{"formula": "In₂SnTe", "sg": "No. 122", "xc": "HSE06+D3", "theoretical least direct gap [eV]": 0.54, "theoretical band gap with spin-orbit coupling [eV]": 0.32, "density [g/cm³]": 5.70, "energy above competing phases [meV/atom]": 60}